Simulation summary

According to r²SCAN, AgHg2BS4 [I-4] has a lowest zone-center optical phonon frequency (negative if imaginary) of 20.12 1/cm.

At the r2SCAN+D3(BJ) level, P4Se4Br3Cl [Cm] shows a lowest zone-center optical phonon frequency (negative if imaginary) of -61.25 1/cm.

According to GGA-PBEsol, monoclinic Al4SbN3 [P21, no. 4] has a lowest zone-center optical phonon frequency (negative if imaginary) of 90.73 1/cm.

According to r²SCAN, orthorhombic AlGa2BP4 [Amm2, no. 38] (-4.5% uniaxial strain along [010]) has a lowest zone-center optical phonon frequency (negative if imaginary) of 83.33 1/cm.

At the HSE level, tetragonal AgKH3 [I4/mmm, no. 139] shows a lowest zone-center optical phonon frequency (negative if imaginary) of 59.05 1/cm.

At the PET-MAD-S 1.6 (machine-learned potential) level, rhombohedral K5NCl2 [R-3m, no. 166] shows a lowest zone-center optical phonon frequency (negative if imaginary) of 59.29 1/cm.

According to r²SCAN, tetragonal NaBHfO4 [I-4, no. 82] has a lowest zone-center optical phonon frequency (negative if imaginary) of 124.5 1/cm.

At the r²SCAN level, Sc6AlGaSi4 [C2/m] (+1.6% biaxial strain in the (001) plane, other dimensions held) shows a lowest zone-center optical phonon frequency (negative if imaginary) of 81.59 1/cm.

At the GGA-PBEsol level, tetragonal CdSiN2 [I-42d, no. 122] shows a lowest zone-center optical phonon frequency (negative if imaginary) of 124.5 1/cm.

According to HSE, orthorhombic Al2CuIrMo2 [F222, no. 22] has a lowest zone-center optical phonon frequency (negative if imaginary) of 93.64 1/cm.

At the r²SCAN level, tetragonal ZnAgLiSiSe4 [I-4, no. 82] shows a lowest zone-center optical phonon frequency (negative if imaginary) of 49.09 1/cm.

According to GGA-PBEsol, tetragonal SnAuNi [I4/mmm, no. 139] has a lowest zone-center optical phonon frequency (negative if imaginary) of 64.34 1/cm.